DFT (PBE) run on ordered In0.8Ga0.2P0.4Sb0.6 (space group R3m, rhombohedral) finished: mean atomic volume = 31.0 Å³ per atom
DFT (PBE) run on InGaP2 (space group P3m1) finished: mean atomic volume = 23.6 Å³ per atom
rVV10 run on GaB3N2As2 (space group Pmm2) finished: mean atomic volume = 14.7 Å³ per atom
DFT (PBE) run on ordered Ga0.4Al0.6As (space group I-4m2, tetragonal), biaxially strained by -0.8% in the (001) plane finished: mean atomic volume = 23.4 Å³ per atom